Simulation summary

compound, space group, theory, surface energy per unit area [J/m²]
Nb4BeSi(101) surface, No. 124, r2SCAN, 2.67